Calculated properties

Na2AgI3 (C2/m) | GGA-PBEsol | shear modulus (VRH average): 9.96 GPa | Young's modulus (Voigt–Reuss–Hill average): 26.21 GPa | VRH Poisson's ratio: 0.315 | v<sub>L</sub> (polycrystal): 2.759 km/s | transverse sound velocity v<sub>t</sub> of the polycrystalline aggregate: 1.433 km/s | θ<sub>D</sub>^el: 152.8 K
Pd<sub>4</sub>Ni (I4/m) | SevenNet-l3i5 (machine-learned potential) | shear modulus (VRH average): 50.23 GPa | Young's modulus (Voigt–Reuss–Hill average): 137.8 GPa | elastic modulus C<sub>11</sub>: 228.4 GPa | elastic modulus C<sub>12</sub>: 142.5 GPa | elastic modulus C<sub>13</sub>: 167.6 GPa | elastic modulus C<sub>33</sub>: 203.7 GPa